Ta5Au in Cmmm, dilute Al solute by DFT-r2SCAN => enthalpy of solution of Al -0.97 eV, ΔH_sol(Al) at saturation -0.11 eV, change in supercell volume due to one Al atom -2.7 Å3
V2FeB2 in No. 127, single aluminum impurity atom by DFT-r2SCAN => enthalpy of solution of Al 0.17 eV, ΔH_sol(Al) at saturation 1.00 eV, change in supercell volume due to one Al atom 2.5 Å3
Ta5B6 in No. 65, single aluminum impurity atom by DFT-r2SCAN => enthalpy of solution of Al 0.79 eV, ΔH_sol(Al) at saturation 0.84 eV, change in supercell volume due to one Al atom -2.6 Å3
Zr3Si2 in No. 127, single aluminum impurity atom by DFT-r2SCAN => enthalpy of solution of Al -0.59 eV, ΔH_sol(Al) at saturation 0.18 eV, change in supercell volume due to one Al atom 4.2 Å3
Ru7B3 in No. 186, single aluminum impurity atom by DFT-r2SCAN => enthalpy of solution of Al -1.27 eV, ΔH_sol(Al) at saturation 0.18 eV, change in supercell volume due to one Al atom -0.8 Å3